First-principles data

bilayer of a-HfO2 on top of a-Al2O3, Hf atom (bonded to 5 O at 2.03 to 2.76 Å; 1.8 Å from the defect's centre; 0.5 Å into the amorphous HfO2 from the interface) at an O vacancy (charge -2; 0.5 Å into the amorphous HfO2 from the interface) in a stack by HSE06 ΔSCF (remark: atoms' shifts narrowly missed their lab check; one small model of the interface; includes a wider rearrangement of the stack; the frozen core made Hf's shifts 21% too large in test molecules) -> change in the same atom's Hf 4f binding energy on introducing the defect -1.72 eV